transition-state theory on r2SCAN+rVV10 gives the reaction MoF6 → MoF5* + F* at a full inhibitor layer of trimethoxy(propyl)silane (bound by Si(nPr)(OMe)3 + H* → SiC5H13O2* + CH4O; 2.8 per nm²), less one molecule per cell, on a-SiO2 with an OH site density of 4.1 sites/nm² (1.45 nm² periodic slab, gas held at 10 Pa) (remark: not checked against measurements; an unconfirmed saddle; one patch of a glass that a learned potential made; the slab has a lower form; with estimated vibrations) a Arrhenius activation energy of the reaction from the adsorbed state (400 °C) of 0.69 eV, a log10 of the prefactor of the reaction from the adsorbed state in s⁻¹ (400 °C) of 11.1, a log10 of the rate constant of the reaction from the adsorbed state in s⁻¹ (400 °C) of 5.9 and a log10 of the forward rate per site in s⁻¹, ignoring the reverse reaction (400 °C) of -2.1.